formula, system, functional, remark, initial-state Bader charge of F (no core hole) [e], "Bader charge on F in the core-hole state, including the charge of the hole [e]", extra electrons in the adsorbate's Bader volumes with the core hole relative to the ground state (overestimate of charge transfer)
bare w-ZnO(10-10), "F atom (bonded to 2 Zn of the surface) of the adsorbed product of the step WF5* → WF4* + F* (earlier: WF6 dissociates at its bond to F), coverage 0.75 × 10¹⁴ cm⁻²", r2SCAN on r2SCAN+rVV10 geometries, the product may have lower forms, -0.74, -0.01, 0.23